First-principles data

WSe₂(0001) on hexagonal CdSe(0001)A was studied in r2SCAN+rVV10, where its work of separation equals 0.193 J/m², its shortest distance across equals 3.22 Å and its interface dipole equals -0.0149 eV.
ML TiS₃ in contact with TiN(100) was studied in r2SCAN+rVV10 with HSE06 band edges (remark: this method failed a lab check: a barrier's change between two contacts, against spectra), where its electron barrier equals 0.0632 eV and its hole barrier equals 1.05 eV.
F-43m ZnSe(110) on P4/nmm SnO(001) was studied in r2SCAN+rVV10, where its work of separation equals 0.365 J/m², its shortest distance across equals 2.75 Å and its interface dipole equals 0.805 eV.
a KLaO₂(101̄4)/BaF₂(110) junction, fit 3 was studied in r2SCAN+rVV10 with HSE06 band edges, where its valence offset (film less substrate) equals 3.67 eV and its conduction offset (film less substrate) equals -0.0364 eV.
Within vdW-DF-cx, Sc2Mg2N (space group P-3m1) is found to have a volume of 18.6 Å³ per atom.
Within r2SCAN+rVV10, BaO(100) on cubic PbTiO₃(100) is found to have a work of separation of 2.94 J/m², a shortest distance across of 1.96 Å and an interface dipole of -2.58 eV.
Within r2SCAN, the Re impurity in Ni at T = 600 K is found to have a free energy of segregation to grain boundaries of -0.080 eV, a segregation energy at the deepest site of -0.128 eV and a volume added per dissolved atom of 4.38 Å³.
Within r2SCAN+rVV10 with HSE06 band edges, P4132 Ta3Al2C(100) on Fm-3m KI(100) (remark: this method failed a lab check: a barrier's change between two metals on one substrate) is found to have an electron barrier of 1.48 eV and a hole barrier of 3.23 eV.
Fm-3m AgCl(110) on Ia-3 Dy2O3(110) was studied in r2SCAN+rVV10, where its work of separation equals 1.33 J/m², its shortest distance across equals 2.18 Å and its interface dipole equals 2.61 eV.
Within r2SCAN+rVV10 with HSE06 band edges, MgO(100) contacted by Hf(101̄1) (remark: this method failed a lab check: a barrier's change between two metals on one substrate) is found to have an electron barrier of 2.13 eV and a hole barrier of 4.56 eV.
Within r2SCAN with HSE06 band edges, the Cd₂SeTe(110)–ScSi interface (remark: this method failed a lab check: a barrier's change between two contacts on one III–V crystal; this method failed a lab check: a barrier's change between two nitrides or other such compounds on Si or Ge) is found to have an electron barrier of 0.0916 eV and a hole barrier of 1.00 eV.
Within HSE06+SOC, Zn0.5Cd0.5S/In0.125Al0.875P on GaAs(110) is found to have a hole barrier from the first layer into the second of -0.793 eV, a calculated first layer's gap of 2.54 eV and a calculated second layer's gap of 2.09 eV.